First-principles data

r2SCAN + a Boltzmann size-effect model run on OsSi (osmium monosilicide) (space group Pm-3m), monocrystalline with (110) top facet, current flow in the plane of that facet and normal to [001], zero surface specularity (remark: not checked against measurements; its bulk resistivity comes from a calculation that missed its lab check) finished: thin-film resistivity at 295 K (5 nm thick) = 23.7 μΩ cm, thin-film resistivity at 295 K (10 nm thick) = 15.3 μΩ cm, thin-film resistivity at 295 K (20 nm thick) = 10.4 μΩ cm
r2SCAN + a Boltzmann size-effect model run on Sc3MgRu2 intermetallic (space group P4/mmm), (001) single crystal, transport along [100], fully diffuse surface scattering (p = 0) (remark: not checked against measurements; its bulk resistivity comes from a calculation that missed its lab check) finished: thin-film resistivity at 295 K (5 nm thick) = 17.5 μΩ cm, thin-film resistivity at 295 K (10 nm thick) = 15.4 μΩ cm, thin-film resistivity at 295 K (20 nm thick) = 14.0 μΩ cm
r2SCAN + a Boltzmann size-effect model run on ScNi2In intermetallic (space group Fm-3m), monocrystalline with (111) top facet, current flow in the plane of that facet and normal to [10-1], zero surface specularity (remark: not checked against measurements; its bulk resistivity comes from a calculation that missed its lab check) finished: thin-film resistivity at 295 K (5 nm thick) = 27.3 μΩ cm, thin-film resistivity at 295 K (10 nm thick) = 20.6 μΩ cm, thin-film resistivity at 295 K (20 nm thick) = 17.4 μΩ cm
r2SCAN + a Boltzmann size-effect model run on CaZn5 (space group P6/mmm), (0001) top surface, current along [11-20], single crystal with fully diffuse surfaces (remark: not checked against measurements; its bulk resistivity comes from a calculation that missed its lab check) finished: thin-film resistivity at 295 K (5 nm thick) = 19.6 μΩ cm, thin-film resistivity at 295 K (10 nm thick) = 17.1 μΩ cm, thin-film resistivity at 295 K (20 nm thick) = 15.7 μΩ cm
r2SCAN + a Boltzmann size-effect model run on hexagonal dipalladium silicide, monocrystalline with (11-20) top facet, current flow in the plane of that facet and normal to [0001], zero surface specularity (remark: not checked against measurements; its bulk resistivity comes from a calculation that missed its lab check; the phonons aren't converged) finished: thin-film resistivity at 295 K (5 nm thick) = 47.0 μΩ cm, thin-film resistivity at 295 K (10 nm thick) = 35.7 μΩ cm, thin-film resistivity at 295 K (20 nm thick) = 29.9 μΩ cm
r2SCAN + a Boltzmann size-effect model run on Al5W intermetallic (space group P6_322), (11-20) single crystal, transport along [1-100], fully diffuse surface scattering (p = 0) (remark: not checked against measurements; its bulk resistivity comes from a calculation that missed its lab check) finished: thin-film resistivity at 295 K (5 nm thick) = 32.0 μΩ cm, thin-film resistivity at 295 K (10 nm thick) = 21.8 μΩ cm, thin-film resistivity at 295 K (20 nm thick) = 15.9 μΩ cm
r2SCAN + a Boltzmann size-effect model run on L12 Zr3Al, (001) single crystal, transport along [100], fully diffuse surface scattering (p = 0) (remark: not checked against measurements; its bulk resistivity comes from a calculation that missed its lab check) finished: thin-film resistivity at 295 K (5 nm thick) = 49.9 μΩ cm, thin-film resistivity at 295 K (10 nm thick) = 42.7 μΩ cm, thin-film resistivity at 295 K (20 nm thick) = 39.1 μΩ cm
RPBE + a Boltzmann size-effect model run on hcp osmium, no grain boundaries, completely diffuse surface scattering, orientation average finished: thin-film resistivity at 295 K (5 nm thick) = 13.9 μΩ cm, thin-film resistivity at 295 K (10 nm thick) = 10.9 μΩ cm, thin-film resistivity at 295 K (20 nm thick) = 9.40 μΩ cm, thin-film resistivity at 295 K (50 nm thick) = 8.54 μΩ cm